Simulation summary

Formula & Space group & System & Method & Result \\
\hline
Zr2Pt6B & Fm-3m & - & OFR2 & electronic density of states near the Fermi level (within about 0.2 eV) 1.090 states/eV per atom \\
RuIrO4 & Cmmm & - & DFT-LDA & electronic density of states near the Fermi level (within about 0.2 eV) 0.472 states/eV per atom \\
LaNiSb & P6_3/mmc & (10-10) in-plane biaxial strain of +3.6%, no out-of-plane cell relaxation & DFT (PBEsol) & electronic density of states near the Fermi level (within about 0.2 eV) 0.536 states/eV per atom; energy relative to the unstrained structure 31.41 meV per atom; mean in-plane stress (negative in compression) 5.686 GPa \\
HfZrZn2Ga4 & I4/mmm & (110) in-plane biaxial strain of +1% & rMS-RPBEl & electronic density of states near the Fermi level (within about 0.2 eV) 0.268 states/eV per atom \\